r²SCAN run on BaLaSi4N7 (space group P63mc) finished: formation energy = -1.36 eV atom⁻¹
r²SCAN run on Na2BaNpF8 (space group I-4m2) finished: formation energy = -3.72 eV atom⁻¹
r²SCAN run on Ti2NiPd6 (space group Fmmm) finished: formation energy = -0.53 eV atom⁻¹
r²SCAN run on Sc2WRu3 (space group Cmmm) finished: formation energy = -0.47 eV atom⁻¹
r²SCAN run on SrNdAl3O7 (space group Cmm2) finished: formation energy = -3.42 eV atom⁻¹
r²SCAN run on La3CoGa5 (space group P-62m) finished: formation energy = -0.56 eV atom⁻¹
r²SCAN run on ZnNpO4 (space group Cmmm) finished: formation energy = -2.53 eV atom⁻¹
r2SCAN+rVV10 run on Cs2Zr7CI18 (space group R-3) finished: formation energy = -1.25 eV atom⁻¹